Y2MgCo (P4/mmm) by r²SCAN -> real part of the relative permittivity at 633 nm 1.3, absorptive part ε2 of the complex permittivity for 633 nm light 15
Ta4Mn2N (Fd-3m) by r²SCAN -> ΔHf -0.50 eV/atom